Simulation summary

DFT-r2SCAN run on orthorhombic LuNiSn4 (#63) finished: net spin moment = 0.00 μB per atom
r²SCAN+rVV10 run on orthorhombic Na5SbS4I2 (#38) finished: net spin moment = 0.00 μB per atom
DFT-r2SCAN run on tetragonal AgGaGeSe4 (#82) finished: net spin moment = 0.00 μB per atom
DFT-r2SCAN run on monoclinic IrGeAs3 (#4) finished: net spin moment = 0.00 μB per atom
DFT-PBE run on Nb4Mn4GaSb3 (P-43m) finished: net spin moment = 0.50 μB per atom
DFT-r2SCAN run on rhombohedral NaPt2Bi3 (#160) finished: net spin moment = 0.00 μB per atom
r²SCAN+rVV10 run on tetragonal NbICl4 (#79) finished: net spin moment = 0.00 μB per atom
DFT-r2SCAN run on 2H-WSeS finished: net spin moment = 0.00 μB per atom